Computed values

When 2D GeSe (monolayer, SnS prototype) (at +4% strain along the zigzag axis with the other axis held, uniform polarization reversal at fixed lattice) is calculated with PBEsol (remark: not checked against measurements; rough), the barrier out of a deeper well on the path is 11 meV per 4-atom cell.